Simulation summary

| crystal | space group | case | theory | E<sub>vac</sub> − E<sub>CBM</sub> [eV] |
|---|---|---|---|---|
| Al<sub>2</sub>PAs (11-20) surface | #160 | slab thickness = 17.9 Å | MS2 | 4.39 |
| MnBi<sub>2</sub>Te<sub>4</sub> | #166 | atomically thin sheet, 2 monolayers | rSCAN | 3.99 |